Computed values

Compound	Space group	System	Functional	Remark	Result
tetragonal Ni$_{3}$Pt$_{4}$Cu intermetallic	P4/mmm	-	PBEsol+DMFT	-	largest long-lived d-shell local moment in the paramagnetic state 0.339 μ_B; maximum short-time (τ = 0) d-shell moment 1.062 μ_B; mass enhancement factor 1.533
tetragonal Mn$_{4}$Co$_{5}$ intermetallic	I4/mmm	-	HSE03	-	computed energy band gap 0.00 eV
monoclinic C$_{2}$P$_{2}$O$_{6}$S$_{2}$	C2/c	under an applied pressure of 6 GPa	HSE12s	-	computed smallest valence-to-conduction band gap at the same k-point 2.714 eV; directionally averaged hole effective mass (harmonic mean) 0.914 m_e
tetragonal CaIn$_{2}$Te$_{4}$ (calcium indium telluride)	I422	-	r²SCAN	-	elastic stiffness coefficient c$_{11}$ 29.17 GPa; elastic stiffness coefficient c$_{12}$ 28.89 GPa; elastic stiffness coefficient c$_{13}$ 13.68 GPa; elastic stiffness coefficient c$_{33}$ 72.88 GPa; elastic stiffness coefficient c$_{44}$ 14.81 GPa
orthorhombic CaZnO$_{2}$ (calcium zinc oxide)	Pmmn	-1.2% biaxial strain parallel to (001)	PBEsol	-	longest center-to-vertex distance in the Zn coordination polyhedron 2.303 angstrom; strain along the (001) plane normal 0.843 %
Bi5SiS4	I4/m	-	PET-OMAD-S (machine-learned potential)	-	formation enthalpy -0.12 eV/atom
Ta5Mn4Ni	P4/mmm	+3% biaxial strain in the (001) plane	r²SCAN	doubtful	density of states within about 0.2 eV of the Fermi energy 0.569 states/eV per atom
tetragonal ScRuZn$_{5}$ intermetallic	P4/mmm	-	MACE-MPA-0 (machine-learned potential)	doubtful: it relaxed to a cell whose proportions differ from the given one's by over 8%	cell volume per atom 17.3 Å^3/atom
Pd2AuIn	P4/mmm	-	r²SCAN	-	elastic stiffness coefficient c$_{13}$ 130.3 GPa; elastic stiffness coefficient c$_{33}$ 206.0 GPa; elastic stiffness coefficient c$_{44}$ 75.41 GPa; ν$_{VRH}$ 0.336; isotropic aggregate V$_{P}$ 4.188 km s⁻¹; shear sound speed (polycrystalline) 2.083 km s⁻¹
tetragonal V$_{3}$PdCu intermetallic	I4mm	-1.5% biaxial strain parallel to (001)	PBEsol	-	cell volume per atom 12.8 Å^3/atom
rhombohedral Mg$_{2}$BiSbO$_{6}$	R$\bar{3}$	-	HLE17	-	median optical excitation energy 7.229 eV
monoclinic Pb$_{2}$HgS$_{2}$Cl$_{2}$	C2/m	+1% biaxial strain parallel to (001)	r²SCAN	doubtful	directionally averaged hole effective mass (harmonic mean) 2.570 m_e
tetragonal KCu$_{4}$S$_{3}$ (potassium copper sulfide)	P4/mmm	ε$_{biax}$ = +2% in the (001) plane, all other strains zero	HSE03	doubtful: the k-mesh, or the interpolation on it, may be too coarse	density of states within about 0.2 eV of the Fermi energy 0.405 states/eV per atom
rhombohedral B$_{5}$P$_{2}$AsSb$_{2}$	R3m	-	PET-MAD-S 1.6 (machine-learned potential)	-	formation enthalpy 0.03 eV/atom
tetragonal Rh$_{4}$InAl$_{3}$ intermetallic	P4/mmm	-1% biaxial strain parallel to (001)	r²SCAN	-	length of lattice vector a 4.225 angstrom; unit-cell parameter c 6.301 angstrom; mass density 8.966 g/cm³; average nearest-neighbor distance ⟨d$_{NN}$⟩ 2.610 angstrom; shortest bond length from Al to its first coordination sphere 2.584 angstrom; longest center-to-vertex distance in the Al coordination polyhedron 3.151 angstrom
rhombohedral SrGeCl$_{6}$	R$\bar{3}$m	-	SOGGA	doubtful: it relaxed to a cell whose proportions differ from the given one's by over 8%	low-frequency dielectric constant 6.0